Calculated properties

r²SCAN+rVV10 with HSE06 band edges run on BiTlS2 (#166), point defect Bi(Tl) finished: (+2/+1) charge transition level above the VBM = 0.83 eV, (+2/+1) charge transition level below the CBM = 0.00 eV, (+1/0) charge transition level above the VBM = 0.83 eV, (+1/0) charge transition level below the CBM = 0.00 eV
r2SCAN meta-GGA run on β-Ca3N2, (0001) surface, terminated by N over 3 Ca finished: E_surf = 0.86 J m-2